* Hg2BeTe3 (space group P-3m1): HSE06 density of states within about 0.2 eV of the Fermi energy 0.447 states/eV per atom
* silver copper chloride (AgCuCl₆) (space group R3̄, #148), at 4.5 GPa: PBEsol+DMFT largest paramagnetic-state d-shell local moment at long times 0.000 μ_B, maximum equal-time d-shell moment 0.283 μ_B
* ZrRuSi (space group Pnma), -2.4% uniaxial strain along [001]: BEEF-vdW computed electronic band gap 0.00 eV; vs experiment: unstrained ZrRuSi (Fe2P type, P-62m): band gap 0 eV (a metal, no gap)
* calcium nickel silicide (CaNiSi₂) (space group Cmcm, #63): SCAN density of states within about 0.2 eV of the Fermi energy 0.386 states/eV per atom
* strontium tantalum hafnium oxide (Sr₃Ta₂HfO₉) (space group P3̄m1, #164): PBEsol bulk elastic modulus 189 GPa
* Ti2FeIr2CuGa2 (space group P-4m2): BEEF-vdW density of states within about 0.2 eV of the Fermi energy 0.471 states/eV per atom, spin polarization around the Fermi energy 20.24 %, highest spin moment of any atom 1.558 μ_B
* post-perovskite MgGeO3 (space group Cmcm), +1% biaxial strain in the (100) plane: r2SCAN unit-cell edge length a 2.804 Å, b 9.429 Å, unit-cell parameter c 7.000 Å, mass density 5.201 g cm⁻³, mean nearest-neighbour (NN) spacing 1.938 Å, shortest bond length from Ge to its first coordination sphere 1.912 Å; vs experiment: unstrained MgGeO3 (ilmenite, R-3): density 4.97 g/cm³
* barium yttrium sulfide (Ba₂Y₂S₅) (space group Ima2, #46): PET-OMAD-S (machine-learned potential) isotropic shear modulus μ (Hill approximation) 17.81 GPa, isotropic Young's modulus in the Voigt–Reuss–Hill (VRH) scheme 47.40 GPa, Poisson's ratio νH in the Hill approximation 0.331, aggregate compressional wave velocity VP 4.287 km s⁻¹, isotropic aggregate VS 2.156 km s⁻¹, Debye temperature (elastic) 232.9 K